DFT results

H-for-N substitution at the (11-20) 180° domain wall of wurtzite-structure AlN ((11-20) armchair IDB, defect in the +2 charge state, 107 Å² of wall per defect, wall constrained to stay flat while moving) was studied in LDA on r2SCAN+rVV10 geometries (remark: not checked against measurements), where its barrier for the same area of wall without the defect equals 1.946 eV. a vacant O site at the 180° domain wall lying in the (110) plane of the polar o-phase (Pca2₁) of HfO$_2$ (with the tetragonal pattern reversed and the polar layers in register, charge +2, defect at (0.25, 0.75, 0.25) of the non-polar parent's cell, 3-fold O site, one defect per 73 Å² of wall, wall moving with oxygen crossing the cation plane) was studied in r2SCAN on r2SCAN+rVV10 geometries (remark: not checked against measurements; depends on the cell's width), where its barrier for the same area of wall without the defect equals 0.283 eV. Si in place of Hf at the 180° domain wall on (100) in polar orthorhombic (Pca21) Hf0.5Zr0.5O2 (with the tetragonal pattern kept and the polar layers in register, cations ordered in planes that alternate along c, charge 0, defect at (0, 0, 0) of the non-polar parent's cell, one defect per 51 Å² of wall, wall moving with oxygen staying in its cation tetrahedron) was studied in PBEsol on r2SCAN+rVV10 geometries (remark: not checked against measurements; depends on the cell's width), where its barrier for the same area of wall without the defect equals 0.294 eV. Be in place of Ga at the 180° domain wall on (10-10) in wurtzite GaN (the zigzag inversion boundary IDB*, charge -1, one defect per 99 Å² of wall, wall moving held flat) was studied in HSE06 on r2SCAN+rVV10 geometries (remark: not checked against measurements), where its barrier for the same area of wall without the defect equals 3.425 eV. Al in place of Hf paired with a vacancy of O at the 180° domain wall on (010) in polar orthorhombic (Pca21) HfO2 (with the tetragonal pattern kept and the polar layers in register, charge +1, defect at (0, 0, 0) and (-0.25, -0.25, 0.25) of the non-polar parent's cell, 3-fold O site, one defect per 53 Å² of wall, wall moving with oxygen staying in its cation tetrahedron) was studied in HSE06 on r2SCAN+rVV10 geometries (remark: not checked against measurements), where its barrier for the same area of wall without the defect equals 0.254 eV. Within PBEsol on r2SCAN+rVV10 geometries, a Ga-site vacancy defect within a 180° ferroelectric domain wall lying in the (10-10) plane of wurtzite GaN (IDB* zigzag wall, q = -3, 99 Å² of wall per defect, wall kept planar as it moves) (remark: not checked against measurements) is found to have a barrier for the same area of wall without the defect of 3.305 eV. N in place of O at the 180° domain wall on (100) in polar orthorhombic (Pca21) Hf0.5Zr0.5O2 (with the tetragonal pattern reversed and the polar layers in register, cations ordered in planes that alternate along c, charge -1, defect at (0.25, 0.75, 0.25) of the non-polar parent's cell, 3-fold O site, one defect per 51 Å² of wall, wall moving with oxygen crossing the cation plane) was studied in HSE06 on r2SCAN+rVV10 geometries (remark: not checked against measurements), where its barrier for the same area of wall without the defect equals 0.106 eV. an O-site vacancy defect within a 180° ferroelectric domain wall lying in the (11-20) plane of wurtzite ZnO ((11-20) armchair IDB, defect in the +2 charge state, 116 Å² of wall per defect, wall constrained to stay flat while moving) was studied in PBEsol on r2SCAN+rVV10 geometries (remark: not checked against measurements), where its barrier for the same area of wall without the defect equals 0.956 eV. Within LDA on r2SCAN+rVV10 geometries, La dopant on the Hf site at the 180° (100) domain wall in orthorhombic Pca2_1 HfO$_2$ (unflipped tetragonal distortion, zero polar-layer shift across the wall, q = -1, defect at x = 0, y = 0, z = 0 of the nonpolar parent cell, areal density 1/(51 Å²) on the wall, wall migration with oxygen remaining in the same tetrahedral hole) (remark: not checked against measurements; depends on the cell's width) is found to have a barrier for the same area of wall without the defect of 0.316 eV. Within PBEsol on r2SCAN+rVV10 geometries, W dopant on the Hf site at the 180° (010) domain wall in orthorhombic Pca2_1 HfO$_2$ (unflipped tetragonal distortion, zero polar-layer shift across the wall, q = +2, defect at x = 0, y = 0, z = 0 of the nonpolar parent cell, areal density 1/(53 Å²) on the wall, wall migration with oxygen remaining in the same tetrahedral hole) (remark: not checked against measurements) is found to have a barrier for the same area of wall without the defect of 0.234 eV. Sr in place of Hf at the 180° domain wall on (100) in polar orthorhombic (Pca21) HfO2 (with the tetragonal pattern reversed and the polar layers in register, charge -2, defect at (0, 0, 0) of the non-polar parent's cell, one defect per 51 Å² of wall, wall moving with oxygen crossing the cation plane) was studied in HSE06 on r2SCAN+rVV10 geometries (remark: not checked against measurements), where its barrier for the same area of wall without the defect equals 0.097 eV. yttrium replacing hafnium paired with a vacancy of oxygen at the 180-degree domain wall on (100) in polar orthorhombic (Pca21) Hf$_{0.5}$Zr$_{0.5}$O$_2$ (with the tetragonal pattern reversed and the polar layers in register, cations ordered in planes that alternate along c, charge +1, defect at (0, 0, 0) and (-0.25, -0.25, -0.25) of the non-polar parent's cell, 3-fold O site, one defect per 51 Å² of wall, wall moving with oxygen crossing the cation plane) was studied in HSE06 on r2SCAN+rVV10 geometries (remark: not checked against measurements), where its barrier for the same area of wall without the defect equals 0.106 eV. Within r2SCAN on r2SCAN+rVV10 geometries, C-for-N substitution at the (21-30) 180° domain wall of wurtzite-structure AlN (IDB*-type boundary kinked every 2½ cells, advancing by displacement of its kinks, defect in the -1 charge state, 82 Å² of wall per defect) (remark: not checked against measurements) is found to have a barrier for the same area of wall without the defect of 1.027 eV. Within LDA on r2SCAN+rVV10 geometries, Ta in place of Hf at the 180° domain wall on (010) in polar orthorhombic (Pca21) HfO2 (with the tetragonal pattern reversed and the polar layers in register, which is locally Pbca, charge +1, defect at (0, 0, 0) of the non-polar parent's cell, one defect per 53 Å² of wall, wall moving with oxygen crossing the cation plane) (remark: not checked against measurements) is found to have a barrier for the same area of wall without the defect of 0.840 eV. substitutional La on the Ba site at the 180° domain wall lying in the (100) plane of tetragonal BaTiO$_3$ (SrTiO$_3$-clamped a and b axes, net charge +1 on the defect, crystal coordinates (0, 0, 0) in the non-polar parent cell, defect density on the wall 1 per 65 Å², wall moving as a whole flat front) was studied in LDA on r2SCAN+rVV10 geometries (remark: not checked against measurements; may not be converged with the cell's length), where its barrier for the same area of wall without the defect equals 0.350 eV. Ce-for-Al substitution at the (10-10) 180° domain wall of wurtzite-structure AlN (IDB* zigzag wall, q = +1, 93 Å² of wall per defect, wall kept planar as it moves) was studied in HSE06 on r2SCAN+rVV10 geometries (remark: not checked against measurements), where its barrier for the same area of wall without the defect equals 3.071 eV. a vacancy of O at the 180° domain wall on (010) in polar orthorhombic (Pca21) Hf0.5Zr0.5O2 (with the tetragonal pattern kept and the polar layers in register, cations ordered in planes that alternate along c, charge +2, defect at (0.25, 0.25, 0.25) of the non-polar parent's cell, 4-fold O site, one defect per 53 Å² of wall, wall moving with oxygen staying in its cation tetrahedron) was studied in r2SCAN+rVV10 (remark: not checked against measurements), where its barrier for the same area of wall without the defect equals 0.141 eV. Y in place of Zr paired with a vacancy of O at the 180° domain wall on (010) in polar orthorhombic (Pca21) ZrO2 (with the tetragonal pattern reversed and the polar layers in register, which is locally Pbca, charge +1, defect at (0, 0, 0) and (-0.25, -0.25, -0.25) of the non-polar parent's cell, 3-fold O site, one defect per 54 Å² of wall, wall moving with oxygen crossing the cation plane) was studied in r2SCAN on r2SCAN+rVV10 geometries (remark: not checked against measurements), where its barrier for the same area of wall without the defect equals 0.688 eV. Within PBEsol on r2SCAN+rVV10 geometries, lanthanum replacing zirconium paired with a vacancy of oxygen at the 180-degree domain wall on (100) in polar orthorhombic (Pca21) ZrO$_2$ (tetragonal order retained and polar layers in registry across the DW, defect charge +1, sites (0, 0, 0) and (0.25, -0.25, 0.25) of the nonpolar reference cell, O site coordination 3, 1 pair/51 Å² of DW, DW propagation by intra-tetrahedral O displacement) (remark: not checked against measurements; depends on the cell's width) is found to have a barrier for the same area of wall without the defect of 0.198 eV. Ge-for-Al substitution at the (21-30) 180° domain wall of wurtzite-structure AlN (IDB*-type boundary kinked every 2½ cells, advancing by displacement of its kinks, defect in the +1 charge state, 82 Å² of wall per defect) was studied in r2SCAN+rVV10 (remark: not checked against measurements), where its barrier for the same area of wall without the defect equals 1.025 eV. Within r2SCAN on r2SCAN+rVV10 geometries, the Y_Hf–V_O complex at the head-to-tail 90° (011) domain wall in orthorhombic Pca21 HfO$_2$ (a twin that exchanges b and c, by the operation (a,c,b), charge +1, defect at (0.5, 0, 0.5) and (0.25, -0.25, 0.75) of the non-polar parent's cell, 3-fold O site, one defect per 74 Å² of wall, wall moving with oxygen staying in its cation tetrahedron) (remark: not checked against measurements) is found to have a barrier for the same area of wall without the defect of 0.064 eV. Within r2SCAN on r2SCAN+rVV10 geometries, Al dopant on the Hf site at the 180° (110) domain wall in orthorhombic Pca2_1 Hf$_{0.5}$Zr$_{0.5}$O$_2$ (with the tetragonal pattern reversed and the polar layers in register, cations ordered in planes that alternate along c, charge -1, defect at (0, 0, 0) of the non-polar parent's cell, one defect per 74 Å² of wall, wall moving with oxygen crossing the cation plane) (remark: not checked against measurements; depends on the cell's width) is found to have a barrier for the same area of wall without the defect of 0.262 eV. Within LDA on r2SCAN+rVV10 geometries, substitutional Sn on the Ti site at the 180° domain wall lying in the (100) plane of tetragonal BaTiO$_3$ (SrTiO$_3$-clamped a and b axes, net charge 0 on the defect, crystal coordinates (0.5, 0.5, 0.5) in the non-polar parent cell, defect density on the wall 1 per 65 Å², wall moving as a whole flat front) (remark: not checked against measurements; may not be converged with the cell's length) is found to have a barrier for the same area of wall without the defect of 0.350 eV. Hf-for-Al substitution at the (21-30) 180° domain wall of wurtzite-structure AlN (IDB*-type boundary kinked every 2½ cells, advancing by displacement of its kinks, defect in the +1 charge state, 82 Å² of wall per defect) was studied in r2SCAN on r2SCAN+rVV10 geometries (remark: not checked against measurements), where its barrier for the same area of wall without the defect equals 1.027 eV. Sc_Ga–V_N pair at the 180° (21-30) DW in wurtzite-phase GaN (IDB* inversion domain boundary, kinks every 2½ unit cells, wall step by motion of these kinks, defect charge +1, positions (0.333, 0.667, 0) and (0.333, 0.667, -0.5) in units of the nonpolar parent's lattice vectors, 1 defect per 87 Å² of wall) was studied in PBEsol on r2SCAN+rVV10 geometries (remark: not checked against measurements), where its barrier for the same area of wall without the defect equals 1.095 eV. Within HSE06 on r2SCAN+rVV10 geometries, Nd dopant on the Hf site at the 180° (010) domain wall in orthorhombic Pca2_1 Hf$_{0.5}$Zr$_{0.5}$O$_2$ (cations ordered in alternating (001) layers, Pbca-type wall reversing the tetragonal pattern but keeping polar-layer registry, q = -1 defect on the (0, 0, 0) site of the paraelectric parent cell, one per 53 Å² of wall, switching path with O going through the cation plane) (remark: not checked against measurements) is found to have a barrier for the same area of wall without the defect of 0.849 eV. a proton bound to O at the 180° domain wall on (100) in polar orthorhombic (Pca21) HfO2 (with the tetragonal pattern kept and the polar layers in register, charge +1, defect at (0.25, 0.25, 0.25) of the non-polar parent's cell, 4-fold O site, one defect per 51 Å² of wall, wall moving with oxygen staying in its cation tetrahedron) was studied in PBEsol on r2SCAN+rVV10 geometries (remark: not checked against measurements; depends on the cell's width), where its barrier for the same area of wall without the defect equals 0.321 eV. Within r2SCAN+rVV10, Sc_Al–V_N pair at the 180° (10-10) DW in wurtzite-phase AlN (IDB*-type inversion domain wall (zigzag), defect in the +1 charge state at (0.333, 0.667, 0) and (-0.333, 0.333, 0) of the non-polar reference cell, areal defect density 1/93 Å⁻², flat-wall migration) (remark: not checked against measurements) is found to have a barrier for the same area of wall without the defect of 3.109 eV. Within r2SCAN on r2SCAN+rVV10 geometries, Fe in place of Ti paired with a vacancy of O at the head-to-tail 90° domain wall on (101) in tetragonal PbTiO3 (charge +1, defect at (0.5, 0.5, 0.5) and (0.5, 0.5, 0) of the non-polar parent's cell, one defect per 89 Å² of wall) (remark: not checked against measurements; a lower bound) is found to have a barrier for the same area of wall without the defect of 0.047 eV. Nb in place of Hf at the 180° domain wall on (100) in polar orthorhombic (Pca21) HfO2 (with the tetragonal pattern kept and the polar layers in register, charge +1, defect at (0, 0, 0) of the non-polar parent's cell, one defect per 51 Å² of wall, wall moving with oxygen staying in its cation tetrahedron) was studied in r2SCAN on r2SCAN+rVV10 geometries (remark: not checked against measurements; depends on the cell's width), where its barrier for the same area of wall without the defect equals 0.321 eV. Within r2SCAN on r2SCAN+rVV10 geometries, a proton bound to O at the head-to-tail 90° domain wall on (101) in tetragonal PbTiO3 (q = +1, defect site (0.5, 0.5, 0) in the nonpolar parent cell, 89 Å² of wall per defect) (remark: not checked against measurements; a lower bound) is found to have a barrier for the same area of wall without the defect of 0.047 eV. a proton bound to O at the 180° domain wall on (11-20) in R3c LiNbO3 (Y wall, defect charge +1, fractional position (0.25, 0.625, 0.875) in the non-polar parent's rhombohedral cell, areal density one defect per 82 Å²) was studied in PBEsol on r2SCAN+rVV10 geometries (remark: not checked against measurements), where its barrier for the same area of wall without the defect equals 0.172 eV.